Computed values

With PET-OMat-S (machine-learned potential), we obtain for In2Al2PSb3 [R3m] (-3% biaxial strain in the (0001) plane) an energy difference ΔE with respect to the unstrained lattice of 15.90 meV/atom and a mean in-plane stress σ_∥ (positive = tensile) of -2.856 GPa. Calculations on ZrGeO4 [I41/amd] (-0.5% biaxial strain in the (001) plane) with optB88-vdW yield an energy difference ΔE with respect to the unstrained lattice of 0.624 meV/atom and a mean in-plane stress σ_∥ (positive = tensile) of -1.688 GPa. With PET-OMAD-S (machine-learned potential), we obtain for Hg4Zn2S3Se3 [No. 156] (under biaxial strain of -1.5% in the (0001) plane) an energy difference ΔE with respect to the unstrained lattice of 3.164 meV/atom and a mean in-plane stress σ_∥ (positive = tensile) of -1.369 GPa. With r2SCAN, we obtain for CdSiF6 [No. 148] (under biaxial strain of -2% in the (10-10) plane) an energy difference ΔE with respect to the unstrained lattice of 2.259 meV/atom and a mean in-plane stress σ_∥ (positive = tensile) of -1.480 GPa. With r2SCAN, we obtain for Ca2SSe [R-3m] (+1.5% biaxial strain in the (0001) plane, other dimensions held) an energy difference ΔE with respect to the unstrained lattice of 4.276 meV/atom and a mean in-plane stress σ_∥ (positive = tensile) of 1.899 GPa. Calculations on InGa2BAs4 [No. 160] (under biaxial strain of -1.6% in the (0001) plane) with HSE06 yield an energy difference ΔE with respect to the unstrained lattice of 5.638 meV/atom and a mean in-plane stress σ_∥ (positive = tensile) of -2.654 GPa. With SevenNet-0 (machine-learned potential), we obtain for Cu5Ge [No. 155] (under biaxial strain of +2.4% in the (0001) plane) an energy difference ΔE with respect to the unstrained lattice of 6.475 meV/atom and a mean in-plane stress σ_∥ (positive = tensile) of 3.440 GPa. Calculations on IrPtSn4 [No. 123] (under biaxial strain of -1.6% in the (001) plane) with r2SCAN yield an energy difference ΔE with respect to the unstrained lattice of 4.402 meV/atom and a mean in-plane stress σ_∥ (positive = tensile) of -2.501 GPa. With r2SCAN, we obtain for PNO [No. 9] (under biaxial strain of +3% in the (001) plane) an energy difference ΔE with respect to the unstrained lattice of 4.941 meV/atom and a mean in-plane stress σ_∥ (positive = tensile) of 2.496 GPa. Calculations on ZrSnPtS6 [No. 156] (+2.25% shear, axes [11-20] and [1-100]) with rev-vdW-DF2 yield an energy difference ΔE with respect to the unstrained lattice of 1.928 meV/atom and a σ_shear of 1.283 GPa. With BLYP, we obtain for HfSi5C6 [No. 146] (under biaxial strain of +3% in the (0001) plane) an energy difference ΔE with respect to the unstrained lattice of 27.73 meV/atom and a mean in-plane stress σ_∥ (positive = tensile) of 12.16 GPa. Calculations on orthorhombic Bi2S3 (uniaxial strain ∥ [001]: -1.6%) with r2SCAN+D3(BJ) yield an energy difference ΔE with respect to the unstrained lattice of 1.155 meV/atom and a uniaxial stress (tension positive) of -0.934 GPa. With PET-OMAD-S+D3(BJ) (machine-learned potential), we obtain for HgSb2Se2Cl2 [C2/m] (+0.8% biaxial strain in the (001) plane) an energy difference ΔE with respect to the unstrained lattice of 0.585 meV/atom and a mean in-plane stress σ_∥ (positive = tensile) of 0.438 GPa. Calculations on LiYS2 [No. 141] (under biaxial strain of -0.8% in the (001) plane) with mBEEF yield an energy difference ΔE with respect to the unstrained lattice of 1.397 meV/atom and a mean in-plane stress σ_∥ (positive = tensile) of -1.303 GPa. Calculations on Pd [No. 225] (uniaxial strain ∥ [110]: +3.6%) with EAM (force field) yield an energy difference ΔE with respect to the unstrained lattice of 4.966 meV/atom and a uniaxial stress (tension positive) of 2.688 GPa. Calculations on Ba2BiSbO6 [No. 12] (uniaxial strain ∥ [100]: +2%) with PET-OMat-S (machine-learned potential) yield an energy difference ΔE with respect to the unstrained lattice of 2.880 meV/atom and a uniaxial stress (tension positive) of 2.881 GPa. With PBEsol, we obtain for ordered Ga0.25Al0.75N [No. 166] (uniaxial strain ∥ [1-100]: +1.5%) an energy difference ΔE with respect to the unstrained lattice of 2.841 meV/atom and a uniaxial stress (tension positive) of 7.105 GPa. Calculations on 1T-VSe2 [P-3m1] (+4.5% shear strain between [1-100] and [11-20]) with LDA (remark: doubtful) yield an energy difference ΔE with respect to the unstrained lattice of 7.350 meV/atom and a σ_shear of 2.891 GPa. Calculations on CdHgZn2Se4 [Cm] (+1% uniaxial strain along [100]) with r2SCAN yield an energy difference ΔE with respect to the unstrained lattice of 0.463 meV/atom and a uniaxial stress (tension positive) of 0.572 GPa. With rev-vdW-DF2, we obtain for layered hexagonal MgMoN2 (under biaxial strain of +1.5% in the (10-10) plane) an energy difference ΔE with respect to the unstrained lattice of 7.319 meV/atom and a mean in-plane stress σ_∥ (positive = tensile) of 8.059 GPa. With PET-OMAD-S (machine-learned potential), we obtain for ordered Al0.25Ga0.75P0.5Sb0.5 [No. 5] (under biaxial strain of -3% in the (100) plane, other dimensions fixed) an energy difference ΔE with respect to the unstrained lattice of 20.49 meV/atom and a mean in-plane stress σ_∥ (positive = tensile) of -4.878 GPa. Calculations on Sr2CN2F2 [No. 164] (uniaxial strain ∥ [1-100]: +1%) with SevenNet-l3i5 (machine-learned potential) yield an energy difference ΔE with respect to the unstrained lattice of 0.353 meV/atom and a uniaxial stress (tension positive) of 0.653 GPa. Calculations on TiNBr [No. 166] (uniaxial strain ∥ [11-20]: -3%) with r2SCAN+rVV10 yield an energy difference ΔE with respect to the unstrained lattice of 6.907 meV/atom and a uniaxial stress (tension positive) of -4.653 GPa. With r2SCAN, we obtain for LaBiO2Se [No. 11] (uniaxial strain ∥ [001]: +3%) an energy difference ΔE with respect to the unstrained lattice of 6.460 meV/atom and a uniaxial stress (tension positive) of 3.238 GPa.